DFT results

| Formula | Symmetry | Theory | Static dielectric constant |
|---|---|---|---|
| C2FeN2S2 | C2/m, monoclinic | r2SCAN+rVV10 and HSE06 | 6.4 |
| fergusonite GdO4Ta | C2/c, monoclinic | DFT (PBEsol) | 20.4 |
| O7V3 | Pmmn, orthorhombic | r2SCAN+U+rVV10 and HSE06 | 16.2 |
| Cu3NbS2Se2 | Cmm2, orthorhombic | DFT (r2SCAN) | 6.8 |
| BaNi2O8P2 | R-3, rhombohedral | PBEsol+U | 10.0 |
| FeO4Se | Cmcm, orthorhombic | r2SCAN+U and HSE06 | 7.5 |
| F6Fe2Mn | P42/mnm, tetragonal | r2SCAN+U and HSE06 | 7.1 |
| Na2BeB2O5 | C2/c | DFT (r2SCAN) | 5.5 |